Ti3N4 (Pnma) by GGA-PBEsol (remark: without LO-TO splitting) => highest zone-center phonon frequency 789 cm⁻¹
NaIn3P2Te2 (#115) by HSE (remark: without LO-TO splitting) => highest zone-center phonon frequency 314 cm⁻¹
ordered FeAl1.5Ga0.5 (#5) by r²SCAN (remark: without LO-TO splitting) => highest zone-center phonon frequency 494 cm⁻¹
Ag8Al (I4/mmm), +1.5% biaxial strain in the (110) plane by EAM (force field) (remark: without LO-TO splitting) => highest zone-center phonon frequency 220 cm⁻¹
LiAgIn2S4 (#82) by r²SCAN+D3(BJ)-ATM (remark: without LO-TO splitting) => highest zone-center phonon frequency 365 cm⁻¹
LaAl2GaN4 (#25) by GGA-PBEsol (remark: without LO-TO splitting) => highest zone-center phonon frequency 703 cm⁻¹
PtNiCu2 (#123) by PET-OMat-S (machine-learned potential) (remark: without LO-TO splitting) => highest zone-center phonon frequency 237 cm⁻¹
W2GaC (#160), +2.4% biaxial strain parallel to (0001), zero out-of-plane strain by r²SCAN (remark: without LO-TO splitting) => highest zone-center phonon frequency 614 cm⁻¹